DFT results

formula & symmetry & system & theory & remark & result & expt. \\
\hline
chromium dinitride & P6₃/mmc, no. 194 & - & SOGGA11 & without LO-TO splitting & highest Γ-point phonon frequency 1215 cm^-1 & - \\
CaMg₂Pt₄Y₃ & C2, no. 5 & - & DFT-r2SCAN & - & crystal density 8.727 g cm⁻³; average nearest-neighbor distance 2.790 angstrom; a-axis length 7.313 angstrom; lattice parameter b 8.430 angstrom; unit-cell edge length c 7.307 angstrom; conventional unit-cell parameter β 106.4 ° & - \\
ZrSn2Te6 & R-3 & - & SCAN+rVV10 & - & N(E) within ~0.2 eV of E_F 0.716 states/eV per atom & - \\
AsBiSe₃ & R3m, no. 160 & - & BLYP+D3(BJ) & - & mean atomic volume 25.6 Å³/atom & - \\
PdTi₅ & Cmmm, no. 65 & [100] axis strained uniaxially by +1% & BEEF-vdW & - & mean atomic volume 16.6 Å³/atom & - \\
AgGe₂S₄Y & P2/m, no. 10 & - & DFT-PBEsol & - & Debye temperature derived from elastic moduli 326.2 K & - \\
AlGa₂PSb₂ & P3m1, no. 156 & -2% biaxial strain parallel to (101̄0) & PET-OMat-S (machine-learned potential) & - & mean atomic volume 26.3 Å³/atom & - \\
HfMo₄Se₉Te & P3m1, no. 156 & - & r2SCAN+rVV10 & - & heat of formation -0.58 eV atom⁻¹ & - \\
RhTa₅ & P4/mmm, no. 123 & +2% biaxial strain parallel to (001) & WC & - & mean atomic volume 17.3 Å³/atom & - \\
ordered InP₀.₈₇₅As₀.₁₂₅ & R3m, no. 160 & - & GFN1-xTB (tight binding) & - & mean atomic volume 26.8 Å³/atom & - \\
AlAsGa₃P₃ & Pm, no. 6 & - & DFT-PBEsol & - & mean atomic volume 20.8 Å³/atom & - \\
Ag₂Ca₂SrZn & C2/m, no. 12 & - & HSE12 & - & computed energy gap 0.00 eV & - \\
HfO₄Sn & I4̄m2, no. 119 & - & DFT-PBEsol & - & computed direct band gap 3.370 eV & - \\
RuTi & Cmmm, no. 65 & - & DFT-HSE06 & - & computed energy gap 0.00 eV & RuTi (B2, Pm-3m): band gap 0 eV (a metal, no gap) \\
GaHS & P1, no. 1 & - & rVV10 & - & computed energy gap 2.00 eV & - \\
BaBrClH & Pm, no. 6 & under 1 GPa pressure & DFT-HSE06 & - & longest Br–X distance (X = first-shell neighbor) 3.811 angstrom; volumetric strain -3.328 % & - \\